| formula | symmetry | theory | result |
|---|---|---|---|
| TlMnCl3 | Pnma | HSE06 | calculated direct band gap 5.30 eV; bandgap calculated with spin–orbit coupling (SOC) 4.91 eV |
| Ba3Te2 | R-3m | r2SCAN+rVV10 | ρλ along the worst axis 348 ×10⁻¹⁶ Ω m²; current spin polarization 63 % |